Simulation summary

InGaZnO4 (amorphous), O atom (bonded to 1 Ga and 3 Zn; 3.62 Å from the defect) at interstitial H (charge +1; as a hydroxyl; nearest metals In at 2.4 Å, In at 2.7 Å, Zn at 2.8 Å, Ga at 2.8 Å and In at 2.9 Å) | LAK on r2SCAN geometries (remark: such values missed their lab check; a learned potential made the glass) | electric quadrupole coupling constant C_Q of the O-17 nucleus -2.37 MHz
isolated slab with 16 metal-atom layers built from bulk ferroelectric Pca21 ZrO2 in the (110) orientation, bulk polarization along c, pristine surfaces | one-shot HSE06 on r2SCAN+rVV10 orbitals and geometries (remark: not checked against measurements; the k-mesh can miss a band edge) | E_vac − E_CBM(bulk) averaged over both faces 1.24 eV
gaseous TaBr4 | ωB97X-D3(BJ) | dipole moment μ 0.01 D
non-crystalline In–Ga–Zn oxide with [In]:[Ga]:[Zn] = 2:1:1, O atom (of those within 4 Å) whose 1s level changes most at an O vacancy (charge +2) | HSE06 ΔSCF on r2SCAN geometries (remark: not checked against measurements; a learned potential made the glass; some sites aren't minima in HSE06; some sites include a lasting rearrangement of the glass) | 1σ of the O 1s CLS (N = 26 sites) 0.42 eV
the gas-phase dissociative electron attachment e⁻ + WO2Me → W(O)Me + O⁻ | ωB97M-V//ωB97X-D3(BJ) (remark: not checked against measurements) | thermodynamic threshold (T = 0 K) 5.85 eV
subsurface B migration toward the (111) surface of Pt, 2.1 B nm⁻², initial state: lowest-energy site 2.15–4.3 Å deep, final state: lowest-energy site ≤ 2.15 Å deep | r2SCAN+rVV10 on rescaled rev-vdW-DF2 geometries (remark: not checked against measurements) | ZPE-uncorrected overall barrier 1.37 eV
an O vacancy near the interface of amorphous SiO2 on amorphous InGaZnO4 (model 2), 3.4 Å into the amorphous InGaZnO4 from interface 2 | HISS (remark: one site in one model; shallow levels aren't counted; includes a wider rearrangement of the stack; a lower structure may be missing) | most stable defect charge state with the Fermi energy at the amorphous InGaZnO4 valence-band edge 2 e | stable charge state with the Fermi level at the conduction band minimum of a-InGaZnO4 0.00 e
initially bare wurtzite ZnO(10-10), after adsorbing 0.7 HF per nm², reaction HF(g) → HF(surface, split or whole), 1.34 nm² cell | rev-vdW-DF2//r2SCAN+rVV10 (remark: not checked against measurements) | average reaction energy from zero to this coverage -1.32 eV
Si vacancy defect near the (110) Si/SiO2 interface, 4.7 Å on the Si side of interface 1, site bonded to 4 Si atoms | TASK (remark: one site in one model; one charge is only metastable; a nearby site is lower; a lower state of another sort isn't counted; the same calculation in HSE06 missed its lab check) | +2/+1 trap level above the silicon valence band edge -0.52 eV | +1/0 trap level above the silicon valence band edge -0.33 eV
BN in F-43m, C replacing B, charge 0, spin 1/2, about C3v symmetry, nucleus: N with 4 B at 1.55 to 1.56 Å, 3.75 Å from the atom with the most spin, mean of 3 alike | PBEsol on HSE06 geometries (remark: this charge is never the stable one) | isotropic hyperfine parameter A_iso of ¹⁴N 8.32 MHz | nitrogen-14 anisotropic hyperfine parameter (A∥ − a)/2 0.23 MHz | C_Q(¹⁴N) 0.06 MHz | Voronoi spin population of the atom 0.006 electrons
gas-phase reaction InCl2(NHiPr) → InCl2 + NHiPr | a collision-limit estimate on ωB97M(2)//PBE0-D3(BJ) (remark: not checked against measurements) | maximum possible log10 k∞ at 200 °C, k∞ in s⁻¹ -10.4 | maximum possible log10 k∞ at 300 °C, k∞ in s⁻¹ -5.1 | maximum possible log10 k∞ at 400 °C, k∞ in s⁻¹ -1.4
amorphous In-Ga-Zn oxide (In:Ga:Zn = 1:3:2), Ga atom (neighbours O at 1.83, 1.85 and 1.86 Å; nearest metal Ga at 3.02 Å; 1.81 Å from the defect) at an O vacancy (charge +1; the missing O was bonded to 2 Ga and 1 Zn; nearest metals Ga at 1.8 Å, Ga at 1.9 Å, Zn at 2.7 Å, Ga at 3.5 Å and Zn at 3.6 Å) | r²SCAN (remark: not checked against measurements; a learned potential made the glass; this method's Ga and In couplings were 30 to 70% too small in two measured radicals; the isotropic part lacks core polarization; this form is never the stable one in HSE06) | ⁶⁹Ga isotropic hyperfine coupling constant 816 MHz | smallest-magnitude principal value of the ⁶⁹Ga hyperfine tensor 763 MHz | gallium-69 principal hyperfine parameter A of intermediate magnitude 765 MHz | largest-magnitude principal component of the gallium-69 hyperfine interaction 919 MHz
amorphous phase of Sc2O3, one H2O molecule | r2SCAN on r2SCAN+rVV10 geometries (remark: not checked against measurements; a learned potential made the glass; for the intact gas, which may also react with the glass) | solution energy at the most stable site (relative to the free gas, negative if bound, median of 5 cells) 0.09 eV
HNMe2 adsorbed on bare monoclinic HfO2(001), intact molecule, surface coverage 0.95 nm^-2 | RPBE-D3//r2SCAN+rVV10 (remark: the surface is metastable, as it has a lower form) | adsorption energy E_ads (negative = exothermic) -1.41 eV
gaseous ReO3H, name: hydridotrioxorhenium | r2SCAN-D4//ωB97X-D3(BJ) (remark: not checked against measurements) | ionization energy without geometry relaxation 12.15 eV | IE_ad (rearranged cation structure) 9.89 eV | VEA 1.24 eV | adiabatic electron affinity EA_ad 1.59 eV | anion VDE 1.96 eV
a-SiO2 surface, OH coverage 4.1 nm⁻², reaction O-H* + O-ZnMe* → (O)2Zn* + CH4 (later ligand exchange; following O-H* + ZnMe2 → O-ZnMe* + CH4; the grafted Zn is bonded to one O of the surface), 1.45 nm² surface cell | r2SCAN+rVV10 (remark: may be largely strain; one patch of a glass that a learned potential made) | ZPE contribution to the reaction energy, taken to the separated products -0.04 eV
TiSi2 (titanium silicide) in Fddd, (100) surface plane, axes: 4.8 × 8.3 × 8.5 Å | RPBE//rev-vdW-DF2 (remark: not checked against measurements) | work function 3.76 eV; vs observed: TiSi2 (Fddd): work function 3.95 eV
H-terminated Si0.5Ge0.5(100)-(2×1) with one H per dimer atom, etch step (*Ge)(*GeH)(*Si)SiH + H2O2(g) → (*Ge)(*GeH)SiH(OH) + *Si(OH) (H2O2 breaking the Si-Si back bond), Si site, nearest neighbors before the step: H 1.49 Å, Si 2.36 Å, Ge 2.40 Å, Ge 2.45 Å, bond broken: 2.36 Å, cell area: 1.22 nm² | HSE06-D3(BJ)//r2SCAN+rVV10 (remark: its k-points omit Γ, so the gap may be too wide; one random arrangement of the alloy) | computed thin-slab energy gap before the reaction step, taking surface states into account 2.07 eV | vacuum-aligned HOMO level of the starting slab -5.27 eV | slab conduction band minimum (CBM) including surface states, relative to vacuum, before reaction -3.20 eV | computed gap between the highest occupied and lowest unoccupied levels of the thin slab, surface states included, after the step and loss of any gaseous product 2.18 eV | E_HOMO − E_vac of the slab (after the step, any gaseous product desorbed) -5.04 eV | lowest unoccupied energy level of the slab relative to vacuum after the reaction step and removal of any gaseous product -2.86 eV
clean Si(001)-2x1, one subsurface As just under the site, reaction SiH2Cl2(g) → SiHCl2* + H* (dissociative adsorption) at the two atoms of one dimer (bare Si and bare Si), 2.36 nm² surface cell | r2SCAN+rVV10 | zero-point energy correction to the activation energy from the adsorbed state -0.01 eV | ZPE correction to the apparent activation barrier, measured from the separated reactants -0.01 eV | change in zero-point energy on adsorption, before reaction 0.00 eV | zero-point vibrational contribution to the energy of reaction, with the separated reactants as the zero of energy and the product as the final state 0.02 eV
gaseous CuCp(N2) | PBE0-D3(BJ) | electric dipole moment 1.09 D | HOMO energy level -6.12 eV | computed HOMO-LUMO energy gap 4.87 eV | ZPE 240.0 kJ mol⁻¹ | standard molar entropy at 298 K 352 J/(mol K) | harmonic wavenumber of the strongest infrared band 2366 cm⁻¹
RuF adsorbed on Ru(0001) precovered with 11.8 O per nm², 1.02 nm² cell | rev-vdW-DF2 | q_ads (Bader) 0.49 e | adsorption-induced work function change 0.01 eV | largest harmonic frequency of the adsorbed species 646 cm⁻¹
isolated neutral O–Rb diatomic system, lowest state found, a positive value means Rb is the positive end of the dipole | scalar-relativistic r2SCAN | electric dipole moment μ(r = 1.6 Å) 3.91 D | electric dipole moment μ(r = 1.8 Å) 5.37 D | electric dipole moment μ(r = 2 Å) 6.65 D
β-Ga2O3 (C2/m) with substitutional Sn_Ga at a concentration of 1.6×10²¹ cm⁻³ (4.17% of Ga sites), neutral dopant in a periodic supercell, site coordinated by 6 O, undoped r2SCAN lattice parameters, C_s site symmetry, without SOC | r²SCAN (remark: the same calculation in HSE06 missed its lab check) | computed doping-induced band gap change between the host-like band edges -0.086 eV
amorphous oxide of In and Zn in the atomic ratio 1:3, O atom (neighbours Zn at 1.88 Å (which has 4 O), Zn at 2.02 Å (5 O), Zn at 2.06 Å (4 O), In at 2.32 Å (4 O); 3.4 Å from the defect) at an O vacancy (charge 0; the missing O was bonded to 1 In and 3 Zn; nearest metals Zn at 1.7 Å, In at 1.9 Å, Zn at 1.9 Å, Zn at 2.2 Å and Zn at 3.0 Å) | r²SCAN (remark: not checked against measurements; a learned potential made the glass; it may ionize in a larger cell; with the core hole its sign may differ) | O 1s binding energy shift in the initial-state approximation, relative to the O mean in the pristine film -0.64 eV | O 1s binding energy shift without final-state effects, relative to the same atom in the absence of the defect -0.30 eV